Simulation summary

According to r2SCAN, the Fe2HfSi2(011) surface (Pbcm) has a work function of 4.33 eV. According to r2SCAN, the Fe8Nb3Zr(001) surface (I-42d) has a work function of 3.98 eV. At the r2SCAN+rVV10 level, the SnSb4Se4(01-11) surface (P-3m1) shows a work function of 4.45 eV. At the r2SCAN+rVV10 level, the BiAgCa(101) surface (Pnma) shows a work function of 3.14 eV. According to PBEsol, the (10-10) surface of Zr3Ta2N4 (P63/mmc) has a work function of 3.75 eV. At the r2SCAN level, the FeYC2(100) surface (Amm2) shows a work function of 2.10 eV. At the r2SCAN level, the BeCo2Hf(210) surface (Fm-3m) shows a work function of 3.95 eV. According to r2SCAN, the Fe3Mo2Si(110) surface (P4_332) has a work function of 4.35 eV.